{"compound": "zinc-blende Si0.5Ge0.5", "system": "complex of P on the Si site and interstitial H, an ordered alloy, charge +1, spin 1/2, about C3v symmetry, nucleus: Ge with 1 H at 1.85 Å and 3 Si at 2.36 Å, with the most spin", "method": "r2SCAN on HSE06 geometries", "remark": "this charge is never the stable one; the isotropic part lacks core polarization", "isotropic ⁷³Ge hyperfine coupling a [MHz]": -33.1, "axial ⁷³Ge hyperfine coupling b (A∥ = a + 2b) [MHz]": -22.4}